| Crystal | Case | Functional | Remark | Result |
|---|---|---|---|---|
| pair of neutral Li and Ag atoms in vacuum | lowest electronic state found, positive if the Ag end is positive | scalar-relativistic r²SCAN | - | dipole moment at a separation of 0.35 Å -1.80 D; dipole moment at a separation of 0.4 Å -1.91 D; dipole moment at a separation of 0.45 Å -2.04 D; dipole moment at a separation of 0.5 Å -2.20 D; dipole moment at a separation of 0.6 Å -2.78 D; dipole moment at a separation of 0.7 Å -3.92 D |
| pair of neutral Xe and Pb atoms in vacuum | lowest electronic state found, positive if the Pb end is positive | scalar-relativistic r²SCAN | - | dipole moment at a separation of 2.6 Å -2.64 D; dipole moment at a separation of 2.8 Å -2.21 D; dipole moment at a separation of 3 Å -1.82 D; dipole moment at a separation of 3.25 Å -1.39 D |
| gaseous HCl | - | ωB97X-D3(BJ) | - | magnitude of the dipole moment 1.26 D |
| pair of neutral P and Xe atoms in vacuum | lowest electronic state found, positive if the Xe end is positive | scalar-relativistic r²SCAN | - | dipole moment at a separation of 1.2 Å 1.86 D; dipole moment at a separation of 1.3 Å 1.99 D; dipole moment at a separation of 1.4 Å 2.28 D; dipole moment at a separation of 1.5 Å 2.60 D; dipole moment at a separation of 1.6 Å 2.90 D; dipole moment at a separation of 1.8 Å 3.34 D |
| gaseous BMe2 | - | PBE0-D3(BJ) | - | total dipole moment 1.06 D; energy of the highest occupied molecular orbital -4.94 eV; calculated HOMO-LUMO energy gap 4.09 eV; zero-point vibrational correction 193.3 kJ mol⁻¹; S° at T = 298 K 291 J/(mol K); harmonic frequency of the mode with the highest IR intensity 1328 cm^-1 |
| pair of neutral V and Co atoms in vacuum | lowest electronic state found, positive if the Co end is positive | scalar-relativistic r²SCAN | - | dipole moment at a separation of 1.8 Å -1.47 D |
| gaseous SiF(OH)3 | - | ωB97X-D3(BJ) | - | magnitude of the dipole moment 2.12 D |
| gaseous MoCp(allyl)(CO) | name: (allyl)(carbonyl)(cyclopentadienyl)molybdenum | ωB97M-V without VV10//ωB97X-D3(BJ) | a ground state's spin is unsure | permanent electric dipole moment 2.44 D |
| gaseous Co(NH2)2 | name: diamidocobalt | ωB97M-V without VV10//ωB97X-D3(BJ) | - | permanent electric dipole moment 0.00 D |
| gaseous OsO4 | name: osmium tetroxide | ωB97M-V without VV10//ωB97X-D3(BJ) | - | permanent electric dipole moment 0.00 D; mean static electronic polarisability 7.20 Å3 |
| gaseous HfCl3(Me-amd) | Me-amd: N,N'-dimethylacetamidinato | PBE0-D3(BJ) | - | total dipole moment 7.03 D; energy of the highest occupied molecular orbital -6.98 eV; calculated HOMO-LUMO energy gap 5.48 eV; zero-point vibrational correction 353.8 kJ mol⁻¹; S° at T = 298 K 538 J/(mol K); harmonic frequency of the mode with the highest IR intensity 1604 cm^-1 |
| gaseous InH3(PH3) | name: trihydrido(phosphine)indium | ωB97M-V without VV10//ωB97X-D3(BJ) | - | permanent electric dipole moment 3.81 D |